## amorphous SiO2 surface bearing 4.1 Si-CH3 groups per square nanometer, etch step (*O)2Si(CH3)2 + HF(g) + H2O(g) → (*O)SiF(CH3)2 + *OH + H2O(g) (HF breaking the Si-O back bond, with H2O as the proton's relay), cleavage of the 1.65 Å bond of the Si initially coordinated by O at 1.64 and 1.65 Å and C at 1.84 and 1.85 Å, cell area 1.45 nm²
transition-state theory on rev-vdW-DF2//r2SCAN+rVV10 results
remark: r2SCAN+rVV10 missed its lab check on barriers; a lower adsorbed state, with the proton already passed, may exist; may include the release of crowding strain; one patch of a glass that a learned potential made; one site of one small amorphous model
log10 of the rate constant of crossing the barrier in s⁻¹ (from the adsorbed state, 25 °C): -8.9
log10 of the rate constant of crossing the barrier in s⁻¹ (from the adsorbed state, 250 °C): -0.6
log10 of the rate constant of crossing the barrier in s⁻¹ (from the adsorbed state, 600 °C): 3.8

## Si(100)-(2×1), with one H on each dimer atom, reaction Si-H* + ZrCp(NMe2)3 → Si-Zr(C5H5)(NMe2)2* + HNMe2 (ligand exchange on a hydrogen-ended surface), 1.18 nm² cell
transition-state theory on HSE06-D3(BJ)//r2SCAN+rVV10 results
remark: not checked against measurements; a lower path may exist
log10 of the rate constant of crossing the barrier in s⁻¹ (from the adsorbed state, 100 °C): 5.7
log10 of the rate constant of crossing the barrier in s⁻¹ (from the adsorbed state, 200 °C): 7.1
log10 of the rate constant of crossing the barrier in s⁻¹ (from the adsorbed state, 300 °C): 8.0
log10 of the rate constant of crossing the barrier in s⁻¹ (from the adsorbed state, 400 °C): 8.7

## Si(001)-(2×1):Cl, reaction P(SiH3)3(g) + Cl* → P(SiH3)2* + SiH3Cl(g) (exchange with a surface group; the two bonds swap partners) at a surface Ge atom next to Ge, periodic surface cell, 2.36 nm²
transition-state theory on r2SCAN+rVV10 results
remark: not checked against measurements
log10 of the rate constant of crossing the barrier in s⁻¹ (from the adsorbed state, 800 °C): 4.8